vdW-DF3-opt1 predicts that orthorhombic ScBiO4 [Cmmm] (biaxially strained by -0.5% in the (010) plane) has an energy relative to the unstrained structure of 1.031 meV per atom and a mean in-plane normal stress in the tension-positive convention of -2.260 GPa.

r2SCAN+D3(BJ)-ATM gives monoclinic C18H8N4O2 [C2/m] (+1% axial strain in the [100] direction) an energy relative to the unstrained structure of 0.029 meV per atom and a stress along the uniaxial loading direction (positive for tension) of 0.107 GPa.

GGA-PBEsol gives hexagonal WN [P6_3mc] (+1.6% biaxial strain parallel to (0001), zero out-of-plane strain) (remark: doubtful) an energy relative to the unstrained structure of 11.74 meV per atom.

MACE-MPA-0 (machine-learned potential) gives orthorhombic Ti2Cu3Ag3 [Pmm2] (biaxially strained by +1.2% in the (001) plane) an energy relative to the unstrained structure of 2.474 meV per atom and a mean in-plane normal stress in the tension-positive convention of 2.105 GPa.

r²SCAN gives InGaPAs [Cm] (+3% uniaxial strain along [001], other dimensions held) an energy relative to the unstrained structure of 8.145 meV per atom and a stress along the uniaxial loading direction (positive for tension) of 3.545 GPa.

vdW-DF2 predicts that tetragonal Sr2Sc2O5 [P4/mmm] (-1% axial strain in the [100] direction) has an energy relative to the unstrained structure of 0.037 meV per atom and a stress along the uniaxial loading direction (positive for tension) of -0.041 GPa.

rigid-ion Morse (force field) gives LiNbO3-type MgTiO3 [R3c] (+2% biaxial strain in the (0001) plane) an energy relative to the unstrained structure of 9.502 meV per atom and a mean in-plane normal stress in the tension-positive convention of 7.240 GPa.

GGA-PBEsol predicts that tetragonal Ba2CdN2 [I4/mmm] (+0.5% axial strain in the [110] direction) has an energy relative to the unstrained structure of 0.113 meV per atom and a stress along the uniaxial loading direction (positive for tension) of 0.393 GPa.

PET-OMat-S (machine-learned potential) predicts that trigonal Ni4Cu5Sn3 [P3m1] (biaxially strained by +1% in the (11-20) plane) has an energy relative to the unstrained structure of 1.707 meV per atom and a mean in-plane normal stress in the tension-positive convention of 1.980 GPa.

SevenNet-0 (machine-learned potential) gives tetragonal VW4Ge3 [I4/mcm] (biaxially strained by +1.5% in the (001) plane) an energy relative to the unstrained structure of 5.838 meV per atom and a mean in-plane normal stress in the tension-positive convention of 4.206 GPa.

r²SCAN gives YScSe2O6F2 [Pm] (-0.8% biaxial strain in the (010) plane) an energy relative to the unstrained structure of 1.397 meV per atom and a mean in-plane normal stress in the tension-positive convention of -1.400 GPa.

r²SCAN predicts that tetragonal Pd7PbP2 [I4/mmm] (biaxially strained by -2.4% in the (001) plane) has an energy relative to the unstrained structure of 15.90 meV per atom and a mean in-plane normal stress in the tension-positive convention of -6.253 GPa.